NbTaC (#156), neutral vacancy on the carbon sublattice (VC), 27-site supercell by PBEsol -> mean outward NN displacement Δr around the defect 0.045 angstrom, maximum host-atom displacement 0.048 angstrom
Ga₂InAlS₆ (#146) by PBEsol -> cell length a 6.212 angstrom, unit-cell edge length c 16.79 angstrom
SnInAg(112̄0) slab (#156), 8.7 Å thick film by r²SCAN -> DOS within ~0.2 eV of EF 0.319 states/eV per atom
CaC2-type BaO₂ by PBE -> calculated electronic band gap 2.16 eV
Nb₂O₅ (#11), 2D form, 1-layer slab by PET-OMat-S+D3(BJ) (machine-learned potential) -> cleavage energy Ecl 0.54 J/m^2
PdCo₂, (110)-oriented film, approximately 7 Å thick, {100} in cubic notation, with copper replacing the outermost palladium by rVV10 -> DOS within ~0.2 eV of EF 0.939 states/eV per atom, near-EF spin polarization -67.37 %, maximum atom-resolved spin moment 1.829 μB
PbCdTe2 (R-3m), (11-20) surface, 9.0 Å film by PBEsol -> ionization potential 4.75 eV
stishovite (SiO2) (P42/mnm), neutral O interstitial, 24-atom cell by PBEsol -> maximum host-atom displacement 0.793 angstrom
WZrN₂ (#174), bismuth atom occupying a zirconium lattice site (BiZr) (3-fold site), 11.1% Bi substitution by r2SCAN+rVV10 -> DOS within ~0.4 eV of EF 0.152 states/eV per atom
Mg₂NaRbF₆ (#123) by HSE06 -> calculated electronic band gap 8.62 eV
Ni₃S₄ (#227), neutral vacancy on the nickel sublattice (VNi) (6-fold site), 28-site supercell by optB86b-vdW -> DOS within ~0.4 eV of EF 0.588 states/eV per atom
Sr2ZnMoO6 (I4/m), Ta substituting for Mo, 1 in 4 by PBEsol -> maximum atom-resolved spin moment 0.079 μB
Zr₄Te₃SSe₄, 2D form by HSE06 (remark: doubtful: the step to a band edge, which was taken from another method's bands, may not hold here) -> electron affinity 4.92 eV
ordered AlP₀.₂₅As₀.₇₅ (#25) by r2SCAN+D3(BJ) -> calculated max. energy gap near EF 1.664 eV, calculated energy separation between the highest filled and lowest empty states 1.664 eV
Ga₆Te₃SeS₂, neutral tellurium antisite on the sulfur site (TeS) in a sheet, pure-element reservoirs, 36-atom supercell by PW91 (remark: doubtful: it includes the strain energy of another functional's geometry) -> formation energy E_f 0.56 eV
SnSrS₂ (#14) by PBEsol -> volume 25.4 Å^3/atom
Ti2CuAl (Pmmm), (110) surface, 4.6 Å film by EAM (force field) (remark: doubtful: the cells may differ in a second way, such as a distortion that only some of them made, so their differences needn't come from the stated change) -> surface energy γ 1.23 J/m^2
cubic CdF₂(111) slab, 9.5 Å thick film by PBEsol+D3(BJ) -> electron affinity 5.38 eV; vs lab value: CdF2 (fluorite, Fm-3m): electron affinity 4 eV (single crystal, photoemission yield)
InAl₂YN₄ (#47) by PBEsol (remark: doubtful) -> relative permittivity εr (electronic contribution, averaged over directions) 7.802
B6AsP2Sb3 (P31m) by HSE06 -> calculated electronic band gap 0.90 eV
ZnMgSi₂O₆ (#146) by rigid-ion Morse (force field) -> polycrystalline shear modulus in the Voigt-Reuss-Hill approximation 78.40 GPa, VRH-averaged elastic modulus E 207.3 GPa, elastic stiffness constant C11 369.4 GPa, elastic stiffness constant C12 160.1 GPa, elastic stiffness constant C13 82.21 GPa, elastic stiffness constant C33 364.0 GPa
InGaAs2 (P3m1), (11-20) surface, 4.1 Å film by PBEsol -> ionization potential 5.44 eV
Si-I, neutral interstitial copper atom (Cuᵢ), pure-element reservoirs, 32-atom supercell by SevenNet-0 (machine-learned potential) -> formation energy E_f 0.69 eV
CuPt-ordered InGaP2 (R3m), Pb substituting for In, 1 in 7 by PBEsol -> cell length a 4.012 angstrom, unit-cell edge length c 19.87 angstrom, mean distance between the dopant and its 4 nearest neighbours 2.642 angstrom, lattice volume change on a per-atom basis 1.692 %